At the r²SCAN level, a (001)-oriented surface of karrooite (MgTi2O5) (outermost layer half a layer of MgO, subsurface O) shows an outer atoms move out from slab middle (Mg) of -0.21 Å and an outer atoms move out from slab middle (O) of -0.11 Å. According to r²SCAN with HSE06 band edges, an In-site vacancy in AgMg2InS4 in I-42m (remark: further charges may be stable) has a transition level above valence band (+3/+1) of 0.17 eV, a transition level below conduction band (+3/+1) of 2.64 eV, a transition level above valence band (+1/0) of 1.31 eV, a transition level below conduction band (+1/0) of 1.51 eV, a transition level above valence band (0/-1) of 1.55 eV and a transition level below conduction band (0/-1) of 1.27 eV.